Computed values

formula & system & method & result \\
\hline
fifth transition state in the aqueous cleavage of the Si-N bond of Si(NH2)3-NHSi(OH)3 (a cluster model of silicon nitride) by acid hydrolysis with H3O⁺ & 3 further explicit waters, etchant at 1 mol/L, associative path; at this point: H transfer & B3LYP-D4/C-PCM & distance between the central Si and the leaving N 1.957 Å; abs(ν$_{imag}$) 943 1/cm \\
transition state of the gas-phase ligand exchange Cu(Me-amd) + Si2H6 → CuH + CH3NC(CH3)N(CH3)SiH2SiH3 & singlet path; Me-amd: N,N'-dimethylacetamidinate & ωB97X-D3(BJ) & forming Si–N bond length 1.98 Å; Mayer bond order of the developing silicon–nitrogen bond 0.68 \\
sixth intermediate in the aqueous cleavage of the Si-N bond of Si(NH2)2F-N(SiH3)2 (a cluster model of silicon nitride) by water (helped by H3PO4) & 3 further explicit waters, etchant at 1 mol/L, associative path; at this point: adduct & B3LYP-D4/C-PCM & distance between the central Si and the leaving N 1.994 Å \\
second reaction intermediate for Si–N bond cleavage by NH$_3$ in the silicon nitride cluster model Si(NHSiH$_3$)$_2$F-NHSiH$_3$ in aqueous solution & 3 further explicit waters, etchant at 1 mol/L, associative path; at this point: adduct & B3LYP-D4/C-PCM & distance between the central Si and the leaving N 2.025 Å; length of the new Si-O bond 1.673 Å; angle of the new bond relative to the bond to the leaving group 85 degrees \\
IM2 (aqueous Si–N cleavage by HF$_2$⁻, Si(NH$_2$)$_3$-N(CH$_3$)SiH$_3$ cluster model of SiCN) & 3 further explicit waters, etchant at 1 mol/L, associative path; at this point: adduct & B3LYP-D4/C-PCM & distance between the central Si and the leaving N 2.031 Å; length of the new Si-F bond 1.712 Å; angle of the new bond relative to the bond to the leaving group 177 degrees \\
transition state 3 for aqueous-phase rupture of the Si–N bond by OH⁻ in a Si(NH2)3-NHSi(OH)3 cluster representing silicon nitride & 3 further explicit waters, etchant at 1 mol/L, associative path; at this point: 2 H transfers & B3LYP-D4/C-PCM & distance between the central Si and the leaving N 1.892 Å; abs(ν$_{imag}$) 979 1/cm \\
third transition state for cleavage of the Si–N bond in the SiCN cluster model Si(OH)$_3$-NHCH$_3$ by OH⁻ in aqueous solution & 3 further explicit waters, etchant at 1 mol/L, associative path; at this point: H transfer & B3LYP-D4/C-PCM & distance between the central Si and the leaving N 2.054 Å; abs(ν$_{imag}$) 828 1/cm \\
the second transition state in the aqueous cleavage of the Si-N bond of Si(NH2)3-NHSi(CH3)3 (a cluster model of SiCN) by HF with H3O⁺ & 3 further explicit waters, etchant at 1 mol/L, its parts already together, associative path; at this point: Si-O forms & B3LYP-D4/C-PCM & distance between the central Si and the leaving N 1.766 Å; abs(ν$_{imag}$) 74 1/cm; forming Si–O bond distance 2.714 Å; forming bond–leaving group bond angle 94 degrees \\